Computed values

Task: estimate the r2SCAN+rVV10 with HSE06 band edges result for a Zn antisite on the Cd site in tetragonal cadmium zinc telluride Cd3ZnTe4 in I-42m, #121 (site 4d at 0 0.5 0.25, in the growth that favours it most).
Answer: defect formation energy at mid-gap 0.04 eV

Q: What does r²SCAN give for the (011) surface of MnFe2B4 in Immm (ending in half a plane of Mn over B)?
A: The μ_loc (topmost Mn atoms) is 3.10 μB and the μ_loc (topmost Fe atoms) is 2.16 μB.

Task: estimate the r2SCAN+rVV10 with HSE06 band edges result for interstitial H in La3CuGeSe7 in P63 (in the growth that favours it most) (remark: further charges may be stable).
Answer: defect formation energy at mid-gap 1.82 eV

Q: What does r2SCAN with HSE06 band edges give for Sr on Ag's site in rhombohedral AgBiSe2 in R-3m (in the growth that favours it most) (remark: further charges may be stable)?
A: The E_f(q = +1, E_F = E_VBM) is 0.12 eV and the E_f(q = 0, E_F = E_VBM) is 0.85 eV.

Q: What does r²SCAN give for a dilute F dopant on a N site in tetragonal Mo2N?
A: The enthalpy of solution at saturation is 3.12 eV and the ΔV is 4.6 Å³ per solute atom.

Task: estimate the r2SCAN with HSE06 band edges result for a H interstitial in triclinic strontium chromium nitride Sr2CrN3 in P-1, #2.
Answer: ε(+/−) − E_v 1.24 eV and E_c − ε(+/−) 0.71 eV

Q: What does HSE06 give for the (11-20) surface plane of hexagonal SrNiO3 (outermost layer O, subsurface SrNiO, from the bulk band edges)?
A: The ionisation energy is 7.42 eV.

Task: estimate the r2SCAN with HSE06 band edges result for a vacancy on the Ag sublattice in triclinic silver zinc gallium sulfide AgZn3GaS5 in P1, #1 (site 1a at 0.5 0.13 0.4, in the growth that favours it most) (remark: further charges may be stable).
Answer: E_f(q = +1, E_F = E_VBM) 1.98 eV, E_f(q = 0, E_F = E_VBM) 1.23 eV and E_f(q = -1, E_F = E_VBM) 1.55 eV